Computed values

PBEsol predicts that the (001) surface plane of CrAsSe (P213, #198) (12.1 Å thick) has a theoretical energy band gap of 0.3 eV.

HISS predicts that SnMoS3Se (C2/m) has a theoretical energy band gap of 0.0 eV.

rSCAN predicts that Al3InO4 (Amm2, #38) has a theoretical energy band gap of 2.4 eV.

r2SCAN+D3(BJ)-ATM+SOC predicts that the (010) surface of Pd5Ag (Cmmm) (17.6 Å film) has a theoretical energy band gap of 0.0 eV.

HSE06 predicts that the (110) surface of Mo4Cr5 (I4/mmm) (18.9 Å film) has a theoretical energy band gap of 0.0 eV.

HSE06 predicts that the (11-20) surface plane of La2CoSi (R3m, #160) (6.1 Å thick) has a theoretical energy band gap of 0.0 eV.

PBEsol+DMFT predicts that the (10-10) surface plane of VAl5 (P6322, #182) (4.2 Å thick) has a theoretical energy band gap of 0.0 eV.

PBEsol+SOC predicts that the (010) surface plane of URuB4 (Cmmm, #65) (9.3 Å thick) has a theoretical energy band gap of 0.0 eV.

vdW-DF-cx gives the (101) surface plane of BaSc2As2 (I4/mmm, #139) (4.2 Å thick) a theoretical energy band gap of 0.0 eV.

TM predicts that the (100) surface plane of Ba2SbSnP (P21/m, #11) (22.1 Å thick) has a theoretical energy band gap of 0.2 eV.

HSE06 gives Pt5In (C2/m, #12) a theoretical energy band gap of 0.0 eV.

MS-B86bl gives the (110) surface of In2SbTe (P4/mmm) (6.1 Å film) a theoretical energy band gap of 0.0 eV.

WC predicts that a (110) film of PbZrF6 (about 9 Å thick) has a theoretical energy band gap of 5.2 eV.

r2SCAN predicts that LiFeSn2O6 (C2/c, #15) (remark: not the ground state) has a theoretical energy band gap of 1.6 eV.

r2SCAN predicts that Sr4Au2O (I4/mmm, #139) has a theoretical energy band gap of 0.0 eV.

HSE12s+SOC predicts that CaMgAuIn (C2/m) has a theoretical energy band gap of 0.0 eV.